DFT results

crystal; space group; system; theory; remark; result
3C-SiC; F-43m, no. 216; substitutional hafnium impurity at the carbon site; HSE; a charge may not be stable; luminescence band width at 300 K for capture of a hole by the defect with charge +1 0.41 eV
h-BN; P63/mmc, no. 194; substitutional germanium impurity at the boron site; HSE; this method missed its lab check on levels; luminescence band width at 300 K for capture of a hole by the defect with charge 0 0.82 eV
anosovite-type Ta3N5; -; titanium interstitial; DD-RSH-CAM; "a lower state may be missing; this method missed its lab check on levels"; luminescence band width at 300 K for capture of a hole by the defect with charge +3 0.54 eV
2H-MoTe2; P63/mmc; In on Mo's site; HSE; not checked against measurements; emission FWHM at 300 K for electron capture in charge state 0 0.17 eV
ZrO2; P42/nmc, no. 137; substitutional iridium impurity at the zirconium site; HSE; -; luminescence band width at 300 K for capture of a hole by the defect with charge -1 0.65 eV
B-Ta2O5; C2/c, no. 15; magnesium interstitial; DD-RSH-CAM; "a lower state may be missing; this method missed its lab check on levels"; luminescence band width at 300 K for capture of a hole by the defect with charge +1 0.66 eV
rutile TiO2; -; manganese interstitial; DD-RSH-CAM; "a lower state may be missing; this method missed its lab check on levels"; emission FWHM at 300 K for electron capture in charge state +4 0.81 eV